Computed values

Task: estimate the transition-state theory on rev-vdW-DF2//r²SCAN+rVV10 result for the reaction Ru(C6H6)(chd) → Ru(C6H6)* + chd (Ru(C6H6)(chd) = (benzene)(1,3-cyclohexadiene)ruthenium) at a full inhibitor layer of acetic acid (bound by AcOH + OH* → C2H3O2* + H2O; 3.4 per nm²), less one molecule per cell, on amorphous SiO2 with 4.1 OH per 100 Å² of surface (1.45 nm² slab cell, gas phase at 10 Pa) (remark: not checked against measurements; from a constrained structure, not a true saddle; one patch of a glass that a learned potential made; the constraint may raise the top; the slab has a lower form; the true top may be higher; with estimated vibrations).
Answer: base-10 logarithm of the unimolecular rate constant from the adsorbed state in s⁻¹ at 250 °C -16.8